Compound	Space group	Case	Method	Remark	ΔE_sub [eV]
ordered Ge₀.₈₇₅Si₀.₁₂₅	R3	In_Si defect, 1 of 4 replaced	PBE	doubtful: it includes the strain energy of another functional's geometry	-0.06